Compound & Symmetry & Method & Result \\
\hline
ZnPt$_3$O$_6$ & Cmmm & r²SCAN & avg. Bader charge (Zn) 1.37 e; avg. Bader charge (Pt) 1.40 e; avg. Bader charge (O) -0.93 e \\
Co$_6$AlGe & P4/mmm & r²SCAN & first-neighbor distance r(Co–Co) 2.44 Å; d$_{NN}$(Co–Ge) 2.44 Å; d$_{NN}$(Co–Al) 2.46 Å \\
CaV$_2$TeO$_8$ & C2/m & r²SCAN & K$_0$ 60 GPa \\
RbGaGeSe3 & Cmcm & r²SCAN+rVV10 & n(Rb 4p) per atom summed over filled states 6.0; VBM-referenced center of mass of the occupied Rb 4p partial DOS -11.71 eV; n(Ga 4s) per atom summed over filled states 1.0; VBM-referenced center of mass of the occupied Ga 4s partial DOS -7.94 eV; n(Ga 4p) per atom summed over filled states 1.7; n(Ge 4s) per atom summed over filled states 1.9 \\
MgMnTiS$_4$ & Imma & r²SCAN & K$_0$ 74 GPa \\
Yb$_2$VF$_8$ & P-1 & r²SCAN+U & d$_{NN}$(V–F) 1.88 Å; d$_{NN}$(Yb–F) 2.20 Å \\
Ba2TmRuO6 & Fm-3m & r²SCAN & θ$_{CW}$ without 4f moments -277 K \\
Cs$_2$Rb$_4$BiSb & P-6m2 & r²SCAN+rVV10 shifted to the HSE06 gap & refractive index at 589 nm (E ⊥ c) 2.49; refractive index along the c axis at 589 nm 3.16 \\